DFT results

Task: estimate the PET-OMAD-S+D3(BJ) (machine-learned potential) result for rhombohedral TiSeHBr [R3m, #160].
Answer: V/N 15.4 Å3/atom

Task: estimate the MACE-MPA-0 (machine-learned potential) result for orthorhombic Co3Ru3Al5Ge [Cmm2, #35] (1:1 superlattice).
Answer: V/N 12.7 Å3/atom

Task: estimate the DFT-PBEsol result for rhombohedral SbInO3 [R3c, #161].
Answer: V/N 15.0 Å3/atom

Task: estimate the SOGGA result for orthorhombic Ca2CdZnSe4 [Pmm2, #25].
Answer: V/N 29.3 Å3/atom

Q: What does PET-OMAD-S (machine-learned potential) give for rhombohedral W2Pd4CdAu [R-3m, #166] (1:1 superlattice)?
A: The V/N is 15.6 Å3/atom.

Q: What does DFT-HSE06 give for Ti2GaZn3 [R-3m]?
A: The V/N is 15.2 Å3/atom.

Q: What does optPBE-vdW give for WCr2 [Fd-3m]?
A: The V/N is 13.2 Å3/atom.

Q: What does DFT-HSE06 give for orthorhombic Mg3ZnSe2Te2 [Pmm2, #25]?
A: The V/N is 28.9 Å3/atom.